Simulation summary

According to DFT (r2SCAN), Zr4NbC5 (I4/mmm, no. 139) has a surface formation energy of the most favourable termination of the easiest face at the C-rich extreme of 1.57 J m⁻² and a C-rich-limit work function ϕ of the energetically favoured termination of the easiest-to-form face of 3.69 eV.

At the r2SCAN+rVV10 level, ordered Hg0.5Zn0.5S (R3m, no. 160) shows a ρ of 6.15 g/cm3, an E_hull (compound itself excluded from the hull) of 57 meV atom⁻¹ and a cohesive energy (E_coh) of 2.70 eV atom⁻¹.

At the BEEF-vdW against the same mixture relaxed again level, V2B3 (Cmcm, no. 63) (compare: mixture) shows a BEEF-vdW decomposition energy ΔEd (compound minus competing-phase mixture) of 1 meV atom⁻¹.

At the the study of adsorption in HSE06 (starting from r2SCAN's structures) level, a (010) slab of WAlB (tungsten aluminium boride) (Cmcm, no. 63) shows an E_ads(O) from HSE06 of -1.538 eV.

According to r2SCAN+rVV10, a neutral Te vacancy in MgHgTe2 (I-42d) has a M_tot(with vacancy) − M_tot(pristine) of 0.00 μB.

At the r2SCAN+rVV10 level, Li5GeAs3 (C2/c, no. 15) shows an incompressibility of 38 GPa.

At the hybrid DFT (HSE06) level, BiScSe3 (R3m, no. 160) shows a theoretical Eg (direct) of 1.51 eV and a theoretical fundamental gap including spin–orbit effects of 0.51 eV.

According to DFT (r2SCAN), Hf15NbC8N8 (P1, no. 1) has a ρ of 12.88 g/cm3, an E_hull (compound itself excluded from the hull) of 13 meV atom⁻¹, a cohesive energy (E_coh) of 7.80 eV atom⁻¹ and a total DOS at the Fermi energy of 0.21 per eV per atom.